Calculated properties

## NaBiSn₂S₄ [Fmm2]
r²SCAN results
average QTAIM atomic volume of Na: 9.6 Å³
average QTAIM atomic volume of Bi: 23.1 Å³
average QTAIM atomic volume of Sn: 22.8 Å³
average QTAIM atomic volume of S: 29.7 Å³

## SrRh4P2 [P42/mnm]
r²SCAN results
average QTAIM atomic volume of Sr: 15.6 Å³
average QTAIM atomic volume of Rh: 15.9 Å³
average QTAIM atomic volume of P: 14.9 Å³

## Sr₂Mn₃Sb₂O₂ [I4/mmm]
r²SCAN results
average QTAIM atomic volume of Sr: 17.7 Å³
average QTAIM atomic volume of Mn: 14.1 Å³
average QTAIM atomic volume of Sb: 36.3 Å³
average QTAIM atomic volume of O: 14.5 Å³

## Ba₆MgGa₂ [Immm]
r²SCAN results
average QTAIM atomic volume of Ba: 43.1 Å³
average QTAIM atomic volume of Mg: 67.3 Å³
average QTAIM atomic volume of Ga: 45.9 Å³

## ordered AlSb₀.₁₂₅As₀.₈₇₅ [F4̄3m]
r²SCAN results
average QTAIM atomic volume of Al: 7.7 Å³
average QTAIM atomic volume of Sb: 44.3 Å³
average QTAIM atomic volume of As: 39.0 Å³

## SrNi₃P₃ [Pm3̄n]
r²SCAN results
average QTAIM atomic volume of Sr: 18.6 Å³
average QTAIM atomic volume of Ni: 13.5 Å³
average QTAIM atomic volume of P: 19.4 Å³

## NaVMoO6 [Cm]
r²SCAN results
average QTAIM atomic volume of Na: 8.4 Å³
average QTAIM atomic volume of V: 6.9 Å³
average QTAIM atomic volume of Mo: 9.2 Å³
average QTAIM atomic volume of O: 15.2 Å³

## C₈H₆Br₂O₂ [P2₁/c]
r2SCAN+rVV10 results
average QTAIM atomic volume of C: 9.4 Å³
average QTAIM atomic volume of H: 5.2 Å³
average QTAIM atomic volume of O: 16.1 Å³
average QTAIM atomic volume of Br: 36.8 Å³

## MgZrZn₁₇ [R3m]
r²SCAN results
average QTAIM atomic volume of Mg: 7.1 Å³
average QTAIM atomic volume of Zr: 16.8 Å³
average QTAIM atomic volume of Zn: 15.3 Å³

## Hf2NiAu3 [P4mm]
r²SCAN results
average QTAIM atomic volume of Hf: 12.9 Å³
average QTAIM atomic volume of Ni: 14.8 Å³
average QTAIM atomic volume of Au: 21.0 Å³

## WMnPt₂ [P4/mmm]
r²SCAN results
average QTAIM atomic volume of W: 13.4 Å³
average QTAIM atomic volume of Mn: 10.7 Å³
average QTAIM atomic volume of Pt: 17.9 Å³

## C34H26 [P-1]
r2SCAN+rVV10 results
average QTAIM atomic volume of C: 11.2 Å³
average QTAIM atomic volume of H: 6.6 Å³

## LaAl3AmO7 [P21]
r²SCAN results
average QTAIM atomic volume of La: 18.6 Å³
average QTAIM atomic volume of Al: 3.5 Å³
average QTAIM atomic volume of Am: 21.4 Å³
average QTAIM atomic volume of O: 16.1 Å³

## UOIBr₂ [C2/m]
r2SCAN+rVV10 results
average QTAIM atomic volume of U: 17.4 Å³
average QTAIM atomic volume of O: 12.3 Å³
average QTAIM atomic volume of I: 46.8 Å³
average QTAIM atomic volume of Br: 36.7 Å³

## SrBi₂PtO₆ [R3]
r²SCAN results
average QTAIM atomic volume of Sr: 15.9 Å³
average QTAIM atomic volume of Bi: 19.8 Å³
average QTAIM atomic volume of Pt: 13.2 Å³
average QTAIM atomic volume of O: 13.7 Å³

## full-Heusler Co₂MnGa
r²SCAN results
average QTAIM atomic volume of Co: 12.0 Å³
average QTAIM atomic volume of Mn: 10.3 Å³
average QTAIM atomic volume of Ga: 11.6 Å³

## Sc₆SbAs₅ [C2/m]
r²SCAN results
average QTAIM atomic volume of Sc: 11.3 Å³
average QTAIM atomic volume of Sb: 35.0 Å³
average QTAIM atomic volume of As: 30.6 Å³

## Rb₃Ce₂PaTe₆ [C2/m]
r2SCAN+rVV10 results
average QTAIM atomic volume of Rb: 30.0 Å³
average QTAIM atomic volume of Ce: 23.6 Å³
average QTAIM atomic volume of Pa: 24.8 Å³
average QTAIM atomic volume of Te: 51.8 Å³

## BSF [P2₁/m]
r2SCAN+rVV10 results
average QTAIM atomic volume of B: 2.9 Å³
average QTAIM atomic volume of S: 25.1 Å³
average QTAIM atomic volume of F: 15.9 Å³

## Zr7O11N2 [P1]
r²SCAN results
average QTAIM atomic volume of Zr: 10.1 Å³
average QTAIM atomic volume of O: 12.3 Å³
average QTAIM atomic volume of N: 14.4 Å³

## LaIrZn₁₁ [C2/m]
r²SCAN results
average QTAIM atomic volume of La: 21.6 Å³
average QTAIM atomic volume of Ir: 20.9 Å³
average QTAIM atomic volume of Zn: 14.8 Å³

## (NH₄)₂PO₂NH₂S [P1̄]
r2SCAN+rVV10 results
average QTAIM atomic volume of P: 4.7 Å³
average QTAIM atomic volume of O: 18.0 Å³
average QTAIM atomic volume of N: 17.4 Å³
average QTAIM atomic volume of H: 2.8 Å³
average QTAIM atomic volume of S: 34.6 Å³

## SrIr2As2 [I4/mmm]
r²SCAN results
average QTAIM atomic volume of Sr: 19.2 Å³
average QTAIM atomic volume of Ir: 20.2 Å³
average QTAIM atomic volume of As: 20.7 Å³

## Bi(SO₄)F [Pnma]
r²SCAN results
average QTAIM atomic volume of Bi: 16.5 Å³
average QTAIM atomic volume of S: 3.5 Å³
average QTAIM atomic volume of O: 15.8 Å³
average QTAIM atomic volume of F: 16.2 Å³

## MgV2(PO4)2(OH)2 [P-1]
r2SCAN+U results
average QTAIM atomic volume of Mg: 4.6 Å³
average QTAIM atomic volume of V: 8.0 Å³
average QTAIM atomic volume of H: 1.9 Å³
average QTAIM atomic volume of P: 2.8 Å³
average QTAIM atomic volume of O: 14.7 Å³

## Ca₃AgGa₂ [Cmmm]
r²SCAN results
average QTAIM atomic volume of Ca: 14.9 Å³
average QTAIM atomic volume of Ag: 33.9 Å³
average QTAIM atomic volume of Ga: 34.3 Å³

## Sr2AgSi [P21/m]
r²SCAN results
average QTAIM atomic volume of Sr: 22.6 Å³
average QTAIM atomic volume of Ag: 35.9 Å³
average QTAIM atomic volume of Si: 39.4 Å³

## Sr2Al3Ge [Pmm2]
r²SCAN results
average QTAIM atomic volume of Sr: 21.2 Å³
average QTAIM atomic volume of Al: 26.2 Å³
average QTAIM atomic volume of Ge: 40.7 Å³

## FeCoGaGe [F4̄3m]
r²SCAN results
average QTAIM atomic volume of Fe: 11.2 Å³
average QTAIM atomic volume of Co: 11.6 Å³
average QTAIM atomic volume of Ga: 11.4 Å³
average QTAIM atomic volume of Ge: 13.5 Å³

## Rb₂NaTaS₄ [P1̄]
r2SCAN+rVV10 results
average QTAIM atomic volume of Rb: 29.3 Å³
average QTAIM atomic volume of Na: 9.5 Å³
average QTAIM atomic volume of Ta: 14.7 Å³
average QTAIM atomic volume of S: 38.0 Å³

## NaSrAmWO6 [Cm]
r²SCAN results
average QTAIM atomic volume of Na: 7.3 Å³
average QTAIM atomic volume of Sr: 16.7 Å³
average QTAIM atomic volume of Am: 18.5 Å³
average QTAIM atomic volume of W: 8.5 Å³
average QTAIM atomic volume of O: 13.8 Å³

## LaUS₃ [Pnma]
r²SCAN results
average QTAIM atomic volume of La: 20.6 Å³
average QTAIM atomic volume of U: 20.9 Å³
average QTAIM atomic volume of S: 26.2 Å³